{"compound": "Cl* on Ir(111) with 6.8 pre-adsorbed Cl* per nm²", "system": "periodic surface cell of 1.03 square nanometres", "method": "rev-vdW-DF2", "net adsorbate charge (Bader partitioning of the electron density) [e]": -0.38, "work-function difference between the surface with and without the adsorbate [eV]": 0.42, "highest harmonic vibrational frequency of the adsorbate [cm⁻¹]": 287}
{"compound": "PH/Mo(110) adsorption system", "method": "optB88-vdW//rev-vdW-DF2", "remark": "the same calculation in rev-vdW-DF2 missed its lab check", "energy of formation from PH₃(g) and H₂(g) [eV]": -2.30}
{"compound": "gas-phase reaction GeCl3(NEt2) → GeHCl3 + EtN=CHMe", "method": "PBE0-D3(BJ)", "absolute value of the TS imaginary frequency [cm⁻¹]": 891, "breaking C-H bond length in the transition state [Å]": 1.767, "breaking Ge-N bond length in the transition state [Å]": 1.918, "d_TS(Ge-H), forming bond [Å]": 1.721}
{"compound": "ruthenium silicide Ru₂Si", "space_group": "Pnma, No. 62", "system": "O interstitial (Oᵢ)", "method": "RPBE + defect scattering theory", "remark": "not checked against measurements", "isotropic average of the dilute-limit defect resistivity per at.% [μΩ cm per at.%]": 34.4}
{"compound": "amorphous Si3N4 with 4.3 NH2 and 4.3 NH per nm²", "system": "reaction N-H* + Ru(EtCp)2 → N-Ru(EtCp)* + EtCpH (Ru(EtCp)2 = bis(ethylcyclopentadienyl)ruthenium) at a full inhibitor layer of CF3COOH (bound by CF3COOH + NH2* → C2O2F3* + NH3; 3.4 per nm²), less one molecule per cell,, 1.16 nm² cell, gas at 10 Pa", "method": "transition-state theory on r2SCAN+rVV10", "remark": "not checked against measurements; its edge-sharing tetrahedra may be unusually reactive; one patch of a glass that a learned potential made; the slab has a lower form; with estimated vibrations", "log10 k in s⁻¹ for the product desorption step at 250 °C": 9.4, "log10 of the reaction probability at 250 °C": -25.3}
{"compound": "khatyrkite (CuAl₂)", "system": "Sc replacing Cu (Sc_Cu)", "method": "DFT-PBEsol", "remark": "not checked against measurements", "change in defect formation energy at -1.5% volumetric strain under hydrostatic deformation [meV]": 177, "change in defect formation energy at +1.5% volumetric strain under hydrostatic deformation [meV]": -172, "formation energy relative to the unstrained crystal at -2% biaxial strain in the (001) plane [meV]": 86, "formation energy relative to the unstrained crystal at +2% biaxial strain in the (001) plane [meV]": -87, "change in defect formation energy at -1% strain under uniaxial stress along [100] [meV]": 9, "change in defect formation energy at +1% strain under uniaxial stress along [100] [meV]": -11}
{"compound": "Al₀.₇₅Sc₀.₂₅N:B (8.33 cat%), layered hexagonal structure with the layers fixed flat", "system": "in-plane lattice fixed to that of wurtzite (0001) at -1% biaxial strain, one Al₃₂Sc₁₂B₄N₄₈ special quasirandom structure", "method": "r2SCAN+rVV10", "remark": "the same calculation in HSE06 missed its lab check", "calculated band-gap energy (counting any defect levels) [eV]": 2.3}
{"compound": "GaSb-I", "system": "Zn interstitial (Znᵢ), chemical potentials referenced to the elemental phases", "method": "r2SCAN+rVV10 with HSE06 band edges", "remark": "an unsure finite-size correction; a lower state may be missing; not checked against measurements", "defect formation energy at mid-gap [eV]": 1.97, "ground-state defect charge for E_F − E_V = E_g/2 [e]": 0.00}
{"compound": "amorphous Si₃₆O₇₅H₆ cell representing SiO₂ with one OH per six silicon atoms", "system": "one NH3 molecule, solute at rest in its lowest-energy site in one amorphous cell, centred 2.4 Å from the nearest atom of the solute-free host, minimum solute–host separation r(N–H) = 1.62 Å", "method": "r2SCAN+rVV10", "remark": "the glass is a bond-switching model", "harmonic vibrational frequency of the guest's highest mode with the glass atoms frozen [cm⁻¹]": 3580, "2nd highest harmonic normal-mode frequency of the gas species with the glass network fixed [cm⁻¹]": 3570, "guest harm. vib. freq. (3rd highest, glass fixed) [cm⁻¹]": 3460, "guest harm. vib. freq. (4th highest, glass fixed) [cm⁻¹]": 1640, "guest harm. vib. freq. (5th highest, glass fixed) [cm⁻¹]": 1620, "guest harm. vib. freq. (6th highest, glass fixed) [cm⁻¹]": 1160}
{"compound": "the reaction CH3NH2* → CH3NH* + H* on Si-terminated MnP-type RhSi(011) (axes b < a < c)", "method": "r2SCAN+rVV10//rev-vdW-DF2", "remark": "the same calculation in rev-vdW-DF2 missed its lab check", "barrier height from the adsorbed reactant to the transition state [eV]": 0.89, "E_TS relative to the gas-phase reactant [eV]": -0.73}
{"compound": "3C-SiC (F-43m) containing 3.0×10²¹ cm⁻³ of substitutional Ge_C (6.25% of the C sublattice)", "system": "periodic charge-neutral doping, pristine r2SCAN lattice constants, SOC not included", "method": "TASK on r2SCAN geometries", "remark": "not checked against measurements", "valence band edge shift due to doping (lowest split component) [eV]": -0.698, "spectral weight of the lowest sublevel of the split valence band edge [%]": 40, "shift of the second-lowest VBM sublevel (doped − undoped) [eV]": 0.721, "Bloch spectral weight of the second level of the split VBM in order of increasing energy [%]": 56}
{"compound": "O-terminated TiN(111) (1 ML of O on the sites of the next N layer, with H on one third of the O atoms)", "system": "surface Ti atom (bonded to H and 3 O, and to 2 Cl and Mo of the adsorbate; 0.8 Å above the adsorbate-free surface's top heavy atom) beside intact adsorbed MoCl5, areal coverage of 1.08 per square nanometer", "method": "r2SCAN ΔSCF on r2SCAN+rVV10 geometries", "remark": "its lab check passed, but had no case like this; an idealized termination; may be in another magnetic state; a bond of the surface opens", "Ti 2p3/2 BE shift from the substrate line (initial-state part only) [eV]": 1.46}
{"compound": "freestanding Hf₀.₅Zr₀.₅O₂ membrane with (011) faces and 8 cation layers, derived from the polar oIII polymorph (Pca2_1)", "system": "polar axis c, Hf and Zr in alternate planes, at +3% biaxial strain, with 1 × (OH⁻ added on the positive face and H⁺ added on the negative face) per 40 Å² cell", "method": "one-shot HSE06 on r2SCAN+rVV10 orbitals and geometries", "remark": "not checked against measurements", "surface energy per unit area (mean of both faces, relative to the equally strained crystal and free H2O at 0 K) [J/m^2]": 1.1, "energy relative to the bulk monoclinic (P21/c) phase without strain and free H2O at 0 K [meV per cation]": 473.9, "E_rel of the parent bulk at equal strain (ref. unstrained bulk m-phase, P21/c) [meV per cation]": 127.7}
{"compound": "MgO in the rock-salt structure with Be occupying 5 of the 16 Mg sites in the cell", "system": "single SQS cell clamped at its stress-free shape and volume, P1 space group, pseudocubic setting with a ≤ b ≤ c, one domain, T = 0 K", "method": "DFT-PBEsol", "remark": "not checked against measurements; r2SCAN+rVV10 misses the rise in permittivity seen in real (Be,Mg)O films", "differential permittivity along a averaged over fields from −1 to +1 MV/cm": 12.7, "a-axis polarisation induced by a field of 1 MV/cm in the less polarisable sense [μC cm⁻²]": 1.00, "volumetric energy density on charging to 1 MV cm⁻¹ in the dielectrically stiffer sense along a [J/cm³]": 0.50, "change in a-axis polarization from 0 to 1 MV/cm for the field polarity with the larger response [μC cm⁻²]": 1.07, "energy storage density at 1 MV/cm along the a axis, in the softer sense [J/cm³]": 0.54}
{"compound": "RuAl", "space_group": "Pm-3m", "system": "S on Al's site", "method": "PBEsol + defect scattering theory", "remark": "not checked against measurements", "residual resistivity per atomic percent in the dilute limit [μΩ cm per at.%]": 2.74}
{"compound": "SiO₂/4H-SiC(11-20)", "system": "C atom (bonded to 3 Si at 1.79 to 1.81 Å; 0.0 Å from the defect's centre; 0.8 Å into the 4H-SiC from the interface) at a C dangling bond (backed by three Si) (charge -1; 0.8 Å into the 4H-SiC from the interface) in a stack", "method": "r2SCAN ΔSCF on HSE06 geometries", "remark": "atoms' shifts narrowly missed their lab check; one small model of the interface", "E_B(C 1s, with defect) − E_B(C 1s, same atom without defect) [eV]": -2.36}
{"compound": "aqueous reaction Si(OH)₃-OB(OH)₃⁻ + H₃PO₄ (Si–O cleavage, cluster model of borosilicate glass)", "system": "3 additional explicit H₂O, etchant at 1 mol L⁻¹, associative reaction path", "method": "LC-ωPBE-D3(BJ)/SMD//B3LYP-D4", "remark": "this method missed its lab check", "maximum Gibbs energy rise from the reactants or any minimum to a later transition state at 25 °C [kJ/mol]": 55.5, "log₁₀(k_TST/s⁻¹) per bond (25 °C, [etchant] = 1 M)": 3.1}
{"compound": "the Si-terminated fluorite CoSi2(111) / CsCl-type IrAl(110) junction", "system": "listed from the bottom up, strained by up to 2.3%, each crystal's close-packed rows turned from the last one's by 9°", "method": "DFT-r2SCAN", "remark": "an idealized interface", "areal net Bader charge density of the lower CoSi₂ slab [e/nm²]": 0.2, "Q_Bader/A of the upper IrAl [e/nm²]": -0.2}
{"compound": "baddeleyite (ZrO₂)", "system": "Re replacing Zr (Re_Zr), net magnetization 0 μB (q = -3), 1 μB (q = -4), metastable geometry for q = -3", "method": "DFT-HSE06", "remark": "one charge is never the lowest (negative U); a lower electronic state was found; such barriers missed their lab check, and real ones can be far lower", "height of the crossing point above the initial-state minimum in the configuration coordinate diagram, electron capture at q = -3 [eV]": 0.01, "Marcus electron-capture barrier, q = -3 [eV]": 0.01}
{"compound": "substitutional Nb at the Si site 2.5 Å below the Ni/Si-terminated NiSi(111) surface", "system": "cell edges b₀ < a₀ < c₀", "method": "BEEF-vdW on rescaled rev-vdW-DF2 geometries", "remark": "the same calculation in rev-vdW-DF2 missed its lab check on pure metals; a whole plane shifted sideways, so it may depend on the slab's size", "substitutional energy of Nb at the Si site (μ_Nb and μ_Si from the pure solids) [eV]": 1.00, "impurity segregation energy, E(this site) − E(same site type 4.9 Å deep) [eV]": -0.51}
{"compound": "O-covered diamond(100) at 7.9 O atoms/nm², starting from the clean (2×1) symmetric-dimer surface", "system": "reaction 1/2 O2(g) → O(surface), in-plane supercell area: 1.01 nm2", "method": "r2SCAN+rVV10", "remark": "this method missed its lab check on metals; a rebuilt layer, which a real surface needn't reach; r2SCAN+rVV10's magnetism here may be an artefact", "mean energy change of the reaction on going from zero to this coverage [eV]": -2.87, "mean energy change of the reaction on going from 4.0 nm⁻² to this coverage [eV]": -2.83}
{"compound": "am-In₂O₃", "system": "In atom (bonded to 6 O; 3.89 Å from the defect) at an O vacancy (charge 0; the missing O was bonded to 3 In; nearest metals In at 1.7 Å, In at 2.0 Å, In at 2.6 Å, In at 3.8 Å and In at 3.8 Å)", "method": "DFT-r2SCAN", "remark": "not checked against measurements; a learned potential made the glass; it may ionize in a larger cell; with the core hole its sign may differ", "ΔE_B(In 1s, initial state) with respect to the pristine-film In average [eV]": -0.12, "In 1s binding energy shift in the initial-state approximation, relative to the same atom without the defect [eV]": -0.09}
{"compound": "monoclinic HfO2", "space_group": "P21/c", "system": "interstitial F, net spin 1 μB at charge 0 and 0 μB at charge -1, in a metastable form at charge 0", "method": "HISS", "remark": "the host also self-traps holes; such barriers missed their lab check, and real ones can be far lower", "nonradiative hole capture barrier in the Marcus approximation, charge state -1 before capture [eV]": 0.00}
{"compound": "the gas-phase dissociation GaClI2⁻ → GaI2⁻ + Cl", "method": "ωB97M-V//ωB97X-D3(BJ)", "remark": "not checked against measurements", "0 K dissociation energy [eV]": 2.85}
{"compound": "zirconium nitride ZrN", "space_group": "Fm-3m, No. 225", "system": "Ru interstitial (Ruᵢ)", "method": "optB86b-vdW on r2SCAN geometries", "remark": "not checked against measurements", "solution energy of Ru relative to bulk Ru [eV]": 8.61}
{"compound": "a 5-layer stack of MoS2 in AbA BcB CbC BaB AcA stacking", "system": "sites lettered from the bottom, anions in capitals", "method": "rev-vdW-DF2", "remark": "not checked against measurements", "valence band edge E_v relative to the vacuum above the top surface [eV]": -5.622, "conduction band edge with respect to the vacuum level above the slab [eV]": -4.705}
{"compound": "Zn,O-codoped wurtzite Al₀.₇₅Sc₀.₂₅N with 8.33% of the cation sites occupied by Zn and 8.33% of the anion sites by O", "system": "stress-free, Al₃₂Sc₁₂Zn₄N₄₄O₄ SQS supercell, one configuration", "method": "DFT-HSE06", "piezoelectrically stiffened longitudinal sound velocity along the c axis [km/s]": 8.86}
{"compound": "uncharged aqueous species [Mg(C₆H₄O₂)(H₂O)₄]", "system": "octahedral, singlet, ligand bound by 2 phenolic O; ligand, in any protonation state: catecholate", "method": "ωB97M-V/SMD//B3LYP-D4 with no outer waters", "highest occupied molecular orbital (HOMO) energy [eV]": -6.894, "LUMO level (possibly a diffuse orbital) [eV]": 0.529, "solvation energy from a continuum solvent model [kJ/mol]": -242.5, "magnitude of the dipole moment [D]": 18.40}
{"compound": "wz-Ga₀.₇₅Sc₀.₂₅N with O impurities on 6.25% of anion lattice sites, compensated by vacancies on 2.08% of cation lattice sites", "system": "stress-free, Ga₃₅Sc₁₂N₄₅O₃ SQS supercell, one configuration", "method": "DFT (LDA)", "remark": "the same calculation in r2SCAN+rVV10 missed its lab check", "ε_xx^∞ (x ⊥ c)": 5.89, "ε_∞ parallel to c": 6.05}
{"compound": "clean (0001) surface of ruthenium", "system": "reaction Hf(NEtMe)4 → C12H31HfN4* + H* (by C-H scission; Hf(NEtMe)4 = tetrakis(ethylmethylamido)hafnium) at a full inhibitor layer of aniline (bound by aniline → C6H6N* + ½ H2; 1.9 per nm²), less one molecule per cell,, 1.57 nm² surface unit cell, gas-phase pressure of 10 Pa", "method": "transition-state theory on optB88-vdW//r2SCAN+rVV10", "remark": "not checked against measurements; with estimated vibrations", "Arrhenius E_a of the reaction from the adsorbed state at 250 °C [eV]": 0.62, "decadic logarithm of the rate coefficient in s⁻¹ for reaction out of the adsorbed state at 250 °C": 7.1, "log10 of the backward rate constant (s⁻¹) at 250 °C": 6.9, "log10 of the reaction probability at 250 °C": 0.0}
{"compound": "Ca7Ni4Sn13", "space_group": "P4/m", "system": "r2SCAN structure", "method": "DFT-r2SCAN", "mean Fermi velocity v_F [×10⁵ m/s]": 4.10}
{"compound": "wurtzite-type GaN with calcium substituted on 8.33% and hafnium on 8.33% of the cation sites", "system": "(0001) monodomain film, in-plane biaxial strain +2%, a single quasi-random Ga₄₀Ca₄Hf₄N₄₈ configuration", "method": "r2SCAN+rVV10", "frozen-ion piezoelectric stress coefficient e33 [C/m2]": -0.75, "ionic contribution to the piezoelectric coefficient e33 [C/m2]": 2.25, "C33 (clamped-ion) [GPa]": 381}